DFT results

Formula	Case	Theory	Remark	Adsorption energy before reaction (negative if bound) [eV]	Reaction energy (from the separated reactants to the separated products) [eV]	Reaction energy (from the separated reactants to the adsorbed products, before desorption) [eV]	Desorption energy of the gaseous product [eV]
(100) HfF4	ligand transfer F* + SiCl(CH3)3 → Cl* + SiF(CH3)3, which hands Cl to a top Hf atom (originally bonded to 6 F), 1.52 nm² surface cell	ωB97M-V//r2SCAN+rVV10	not checked against measurements	-1.18	-0.16	-1.21	1.05